First-principles data

CsRh3Se5 (space group C2/m) by r2SCAN+rVV10 -> mean atomic volume 22.3 Å3/atom
magnesium ditelluride (MgTe₂) (space group Pnnm) by hybrid DFT (HSE06) -> calculated bandgap 1.44 eV
F3 Pd1 Tl1 (space group Pm-3m) by DFT (r2SCAN) -> maximum on-site magnetic moment 1.23 μ_B, J_s 0.00 T
KMoF4 (space group Immm) by DFT (r2SCAN) -> formation enthalpy -2.81 eV/atom
Al1 B6 V2 (space group R-3m) by DFT (PBE) -> formation enthalpy -0.49 eV/atom
MgFeO3 (space group R3) by DFT (r2SCAN) -> calculated E_g^dir 0.91 eV
Mg1 Mn2 O6 Sr1 (space group Pmn2₁) by r2SCAN+U -> mean atomic volume 10.2 Å3/atom
Lu2CSb (space group P63/mmc) by DFT (r2SCAN) -> net magnetic moment μ 0.00 Bohr magnetons per atom
Ca1 In2 Te4 (space group I422) by hybrid DFT (HSE06) -> calculated E_g^dir 1.66 eV
Cd1 Hg1 Se2 (space group P3₂21) by r2SCAN+rVV10 -> formation enthalpy -0.46 eV/atom
NaInSe2 (space group R-3m) by r2SCANh -> calculated bandgap 2.02 eV
Ag3 Bi1 Cl6 (space group C2/m) by DFT (r2SCAN) -> calculated bandgap 1.29 eV